{"formula": "KLiTa2O6", "sg": "Fm-3m", "xc": "r2SCAN meta-GGA", "remark": "doubtful: the cell and its end members may not have kept one structure", "alloy formation enthalpy from the Pm-3m parent compounds KTaO3 and LiTaO3 [meV per atom]": 3.685}